Simulation summary

rough fcc Rh(111) surface with 0.75 monolayer of self-adatoms randomly distributed over lattice sites, arithmetic mean, n = 2 samples, simulation cell 100 Å² in area / r²SCAN + Boltzmann transport (remark: this method missed its lab check) / 1 - p (0 for a specular surface) 0.877 / surface-scattering contribution to the resistivity–thickness product per surface, thick-film limit 4.55 μΩ cm nm
tungsten (110) surface (bcc) with one chemisorbed or physisorbed oxygen atom per cell, lateral cell area of 114 Å² / r²SCAN + Boltzmann transport (remark: this method missed its lab check) / 1 - p (0 for a specular surface) 0.231 / resistivity increase due to surface scattering times film thickness, per surface, for thick films, averaged over the direction of current flow 3.37 μΩ cm nm / resistivity increase due to surface scattering times film thickness, per surface, for thick films carrying current along [001] 3.93 μΩ cm nm / resistivity increase due to surface scattering times film thickness, per surface, for thick films carrying current along [1-10] 2.80 μΩ cm nm / σ_diff per defect 21.7 Å² / rise in ρd above the clean-surface value, normalised to one defect per nm² 3.15 μΩ cm nm
fcc Cu(110) with one adsorbed Si atom per cell, 108 Å² surface cell / PBEsol + Boltzmann transport (remark: the same calculation in r2SCAN missed its lab check) / 1 - p (0 for a specular surface) 0.442 / resistivity increase due to surface scattering times film thickness, per surface, for thick films, averaged over the direction of current flow 5.80 μΩ cm nm / resistivity increase due to surface scattering times film thickness, per surface, for thick films carrying current along [1-10] 5.01 μΩ cm nm / resistivity increase due to surface scattering times film thickness, per surface, for thick films carrying current along [001] 6.58 μΩ cm nm / σ_diff per defect 35.9 Å² / rise in ρd above the clean-surface value, normalised to one defect per nm² 4.70 μΩ cm nm
flat, uncovered (101) face of MoSi2 in the C11b structure, ending in a layer of Si atoms, as-cut d12 = 0.99 Å, second layer (Mo), 1x1 surface unit cell / LAK + Boltzmann transport (remark: the same calculation in r2SCAN missed its lab check on pure metals) / 1 - p (0 for a specular surface) 0.561 / resistivity increase due to surface scattering times film thickness, per surface, for thick films, averaged over the direction of current flow 71.35 μΩ cm nm / resistivity increase due to surface scattering times film thickness, per surface, for thick films carrying current along [010] 3.49 μΩ cm nm / resistivity increase due to surface scattering times film thickness, per surface, for thick films carrying current along [10-1] 136.28 μΩ cm nm / diffuse scattering fraction 1 - p before relaxation (0 for specular scattering) 0.562 / surface-scattering contribution to the resistivity–thickness product per surface, thick-film limit, for fully diffuse scattering (p = 0) 127.16 μΩ cm nm
O adsorbed on fluorite-type PtAl2(110) (one atom per surface cell), lateral cell area of 148 Å² / PBEsol+SOC + Boltzmann transport (remark: the same calculation in r2SCAN missed its lab check on pure metals) / 1 - p (0 for a specular surface) 0.510 / resistivity increase due to surface scattering times film thickness, per surface, for thick films, averaged over the direction of current flow 7.87 μΩ cm nm / resistivity increase due to surface scattering times film thickness, per surface, for thick films carrying current along [1-10] 7.34 μΩ cm nm / resistivity increase due to surface scattering times film thickness, per surface, for thick films carrying current along [001] 8.40 μΩ cm nm / σ_diff per defect 24.7 Å² / rise in ρd above the clean-surface value, normalised to one defect per nm² 3.82 μΩ cm nm
H adsorbed on fluorite-type AuAl2(110) (one atom per surface cell), lateral cell area of 153 Å² / LAK + Boltzmann transport (remark: the same calculation in r2SCAN missed its lab check on pure metals; the bare face reconstructs in this cell) / 1 - p (0 for a specular surface) 0.387 / resistivity increase due to surface scattering times film thickness, per surface, for thick films, averaged over the direction of current flow 6.88 μΩ cm nm / resistivity increase due to surface scattering times film thickness, per surface, for thick films carrying current along [1-10] 5.27 μΩ cm nm / resistivity increase due to surface scattering times film thickness, per surface, for thick films carrying current along [001] 8.49 μΩ cm nm / σ_diff per defect 16.3 Å² / rise in ρd above the clean-surface value, normalised to one defect per nm² 2.90 μΩ cm nm
Nb-terminated C40 NbSi2(10-10) with a flat, clean surface, cut with its top layer 0.66 Å above the next (Si) layer, primitive surface cell / LAK + Boltzmann transport (remark: the same calculation in r2SCAN missed its lab check on pure metals) / 1 - p (0 for a specular surface) 0.379 / resistivity increase due to surface scattering times film thickness, per surface, for thick films, averaged over the direction of current flow 12.19 μΩ cm nm / resistivity increase due to surface scattering times film thickness, per surface, for thick films carrying current along [1-210] 11.97 μΩ cm nm / resistivity increase due to surface scattering times film thickness, per surface, for thick films carrying current along [0001] 12.41 μΩ cm nm / diffuse scattering fraction 1 - p before relaxation (0 for specular scattering) 0.421 / surface-scattering contribution to the resistivity–thickness product per surface, thick-film limit, for fully diffuse scattering (p = 0) 32.14 μΩ cm nm
θ-CuAl2(100) (Al-terminated) with one F_ads per cell, slab cut with (Al) as the second layer, 1.09 Å beneath the top one, surface area per cell 115 Å² / PBEsol + Boltzmann transport (remark: the same calculation in r2SCAN missed its lab check on pure metals; the bare face reconstructs in this cell) / 1 - p (0 for a specular surface) 0.463 / resistivity increase due to surface scattering times film thickness, per surface, for thick films, averaged over the direction of current flow 6.54 μΩ cm nm / resistivity increase due to surface scattering times film thickness, per surface, for thick films carrying current along [001] 5.25 μΩ cm nm / resistivity increase due to surface scattering times film thickness, per surface, for thick films carrying current along [010] 7.81 μΩ cm nm / σ_diff per defect -0.3 Å² / rise in ρd above the clean-surface value, normalised to one defect per nm² -0.04 μΩ cm nm
bcc Mo(100) with 8.2 C atoms per nm², deposited at random and annealed, mean of 2 samples, 159 Å² surface cell / r²SCAN + Boltzmann transport (remark: this method missed its lab check; the bare face reconstructs in this cell) / 1 - p (0 for a specular surface) 0.758 / surface-scattering contribution to the resistivity–thickness product per surface, thick-film limit 9.70 μΩ cm nm
F-covered NiSi(010) (MnP structure type), 7.9 F atoms nm⁻², random deposition followed by annealing, arithmetic mean, n = 2 samples, simulation cell 114 Å² in area / LAK + Boltzmann transport (remark: the same calculation in r2SCAN missed its lab check on pure metals) / 1 - p (0 for a specular surface) 0.780 / resistivity increase due to surface scattering times film thickness, per surface, for thick films, averaged over the direction of current flow 16.96 μΩ cm nm / resistivity increase due to surface scattering times film thickness, per surface, for thick films carrying current along [100] 13.85 μΩ cm nm / resistivity increase due to surface scattering times film thickness, per surface, for thick films carrying current along [001] 20.07 μΩ cm nm
Si-terminated MnP-type NiSi(001) under a thin melt-quenched Al2O3 layer, layer of 49 atoms per nm², mean of 2 samples, cut with its top layer 0.59 Å above the next (Ni) layer, 103 Å² surface cell / r²SCAN + Boltzmann transport (remark: this method missed its lab check on pure metals; a learned potential made the layer; the bare face reconstructs in this cell) / 1 - p (0 for a specular surface) 0.718 / resistivity increase due to surface scattering times film thickness, per surface, for thick films, averaged over the direction of current flow 12.69 μΩ cm nm / resistivity increase due to surface scattering times film thickness, per surface, for thick films carrying current along [010] 19.00 μΩ cm nm / resistivity increase due to surface scattering times film thickness, per surface, for thick films carrying current along [100] 6.47 μΩ cm nm
CsCl-type NiAl(110) roughened by 0.25 monolayer of its own atoms on random lattice sites, mean of 2 samples, 93 Å² surface cell / LAK + Boltzmann transport (remark: the same calculation in r2SCAN missed its lab check on pure metals) / 1 - p (0 for a specular surface) 0.671 / resistivity increase due to surface scattering times film thickness, per surface, for thick films, averaged over the direction of current flow 9.34 μΩ cm nm / resistivity increase due to surface scattering times film thickness, per surface, for thick films carrying current along [001] 7.08 μΩ cm nm / resistivity increase due to surface scattering times film thickness, per surface, for thick films carrying current along [1-10] 11.59 μΩ cm nm